{"formula": "Mn2MoO5", "sg": "I41/amd", "xc": "r2SCAN+U", "maximum local magnetic moment [Bohr magnetons]": 4.22, "Js [T]": 0.00, "energy of the lowest non-ferromagnetic order relative to the ferromagnetic state [meV per magnetic atom]": -36}
{"formula": "Pb2TiTcO6", "sg": "Pma2", "xc": "r²SCAN", "maximum local magnetic moment [Bohr magnetons]": 1.51, "Js [T]": 0.00}
{"formula": "K2Cu3(AsO4)3", "sg": "I-4", "xc": "r²SCAN", "remark": "the magnetic order is undecided", "maximum local magnetic moment [Bohr magnetons]": 0.81, "Js [T]": 0.15, "absolute spin polarisation at the Fermi level [%]": 100, "energy of the lowest non-ferromagnetic order relative to the ferromagnetic state [meV per magnetic atom]": 0.0}
{"formula": "LiVF3", "sg": "P6322", "xc": "r2SCAN+U", "maximum local magnetic moment [Bohr magnetons]": 2.31, "Js [T]": 0.67, "energy of the lowest non-ferromagnetic order relative to the ferromagnetic state [meV per magnetic atom]": 1.1}